Calculated properties

gaseous TaF3Cl2⁺, doublet, cation of: dichlorotrifluorotantalum | ωB97X-D3(BJ) | Hirshfeld Nα − Nβ for each F atom: 0.00 | lowest Hirshfeld atomic spin density among the Cl atoms: 0.48 | highest Cl Hirshfeld spin population: 0.52